Ta3NbS8, 2D slab / PBEsol (remark: doubtful: the cell and its end members may not have kept one structure) / enthalpy of mixing from the two-dimensional end members TaS2 and NbS2 of the same structure type -1.665 meV/atom
TaNbS4, 2D slab / PBEsol (remark: doubtful: the cell and its end members may not have kept one structure) / enthalpy of mixing from the two-dimensional end members TaS2 and NbS2 of the same structure type -2.334 meV/atom